Calculated properties

When AlGa3N2PSb (Imm2) is calculated with PET-OMat-S (machine-learned potential), the bulk modulus is 85 GPa. We ran PET-OMat-S (machine-learned potential) on the La-Au-Al-Ga compound La3Au3AlGa5 (Cm) and found that its bulk modulus is 69 GPa. We ran SevenNet-l3i5+D3(BJ) (machine-learned potential) on ZnHgGe2P3As (P1) and found that its bulk modulus is 73 GPa. When the magnesium zinc cadmium oxide MgZn2CdO4 (Pmmm) is calculated with SevenNet-0 (machine-learned potential), the bulk modulus is 166 GPa. We ran MACE-MPA-0 (machine-learned potential) on Ti4Ga2Sn3Ge3 (Cm) and found that its bulk modulus is 109 GPa. We ran PBEsol on the zirconium nickel silicide ZrNiSi (P63mc) and found that its bulk modulus is 168 GPa. When RbSrCl3 (Pnma) is calculated with PBEsol, the bulk modulus is 21 GPa. When FeCo4PdPt5Cu (Pm) is calculated with MACE-MPA-0 (machine-learned potential), the bulk modulus is 212 GPa. We ran PBEsol on the Sr-Pd-Au-Ga compound Sr2Pd4AuGa3 (P-4m2) and found that its bulk modulus is 90 GPa. We ran PET-OMat-S (machine-learned potential) on the strontium manganese nickel germanide SrMnNiGe2 (I-4m2) and found that its bulk modulus is 57 GPa. We ran PBEsol on CdSnWO6 (P42nm) and found that its bulk modulus is 176 GPa. We ran PBEsol on ZrNbMoIr (F-43m) and found that its bulk modulus is 226 GPa. We ran PBEsol on the La-Pd-Zn compound La2Pd2Zn (C2/m) and found that its bulk modulus is 85 GPa. When the magnesium zinc selenide Mg3ZnSe4 (P-43m) is calculated with SOGGA, the bulk modulus is 52 GPa. We ran SevenNet-l3i5 (machine-learned potential) on the potassium indium chloride KInCl3 (R3) and found that its bulk modulus is 13 GPa. We ran MACE-MPA-0 (machine-learned potential) on Hf2Nb2Ta3TiC8 (P1) and found that its bulk modulus is 323 GPa. We ran PBEsol on NbIrIn (P-62m) and found that its bulk modulus is 209 GPa. When the yttrium hafnium zirconium nitride YHf2Zr3N6 (C2/m) is calculated with PBEsol, the bulk modulus is 255 GPa. We ran PET-OMAD-S (machine-learned potential) on the Ca-La-Ag-Al compound Ca2LaAg2Al7 (R-3m) and found that its bulk modulus is 65 GPa. We ran PET-OMAD-S (machine-learned potential) on Cu4Zn2Ge2S4Te3Se (P1) and found that its bulk modulus is 67 GPa. When the Mg-Hf-Ir compound MgHfIr2 (P4/mmm) is calculated with PBEsol, the bulk modulus is 185 GPa. We ran MACE-MPA-0 (machine-learned potential) on BaAl3GaO7 (P63) and found that its bulk modulus is 145 GPa. When the Ta-Mo-Fe compound Ta2Mo3Fe (R-3m) is calculated with SevenNet-0 (machine-learned potential), the bulk modulus is 199 GPa. We ran r2SCAN+D3(BJ) on As2SO (P-1) and found that its bulk modulus is 21 GPa.